{"formula": "amorphous Ga-Zn oxide (Ga:Zn = 1:5)", "case": "Zn atom (bonded to 4 O; 2.86 Å from the defect) at an O vacancy holding two H (charge 0; as two H on metals; the missing O was bonded to 1 Ga and 3 Zn; nearest metals Ga at 1.6 Å, Zn at 2.1 Å, Zn at 2.2 Å, Zn at 3.0 Å and Zn at 3.5 Å)", "xc": "LAK on r²SCAN geometries", "remark": "such values missed their lab check; a learned potential made the glass; includes a lasting rearrangement of the glass", "quadrupole coupling C_Q of ⁶⁷Zn [MHz]": 18.0}